Calculated properties

harmonic transition-state theory on RPBE//rev-vdW-DF2 run on reaction Si3H8* + Cl* → SiH3SiH2SiH2* + HCl* on Si-terminated MnP-type RhSi(011) (axes b < a < c) precovered with 7.6 Cl per nm², A = 1.58 nm² (remark: an adsorbed state may be short-lived; the layer rearranges into a higher form than its reference, and a lower one may exist; may be too fast, as any rise to the separated fragments isn't counted) finished: log10 of the forward rate constant in s⁻¹ (200 °C, per site at unit coverages) = -14.1, log10 of the forward rate constant in s⁻¹ (300 °C, per site at unit coverages) = -9.8, log10 of the forward rate constant in s⁻¹ (400 °C, per site at unit coverages) = -6.8
harmonic transition-state theory on r2SCAN+rVV10//rev-vdW-DF2 run on reaction Ta(NH2)Cp(CO)2* → Ta(NH2)Cp(CO)* + CO* on N-terminated ε-TaN(10-11) (remark: the same calculation in rev-vdW-DF2 missed its lab check on barriers) finished: log10 of the forward rate constant in s⁻¹ (200 °C) = 8.6, log10 of the forward rate constant in s⁻¹ (300 °C) = 9.3, log10 of the forward rate constant in s⁻¹ (400 °C) = 9.9, log10 of the backward rate constant in s⁻¹ (300 °C, per site at unit coverages) = 4.9